ZnInGaO4 (R3m), Gd on In's site by DD-RSH-CAM (remark: this charge state isn't settled) => distance from the Gd atom to its nearest neighbour, O (charge +2) 2.18 Å, displacement of the Gd atom from the lattice site (charge +2) 0.37 Å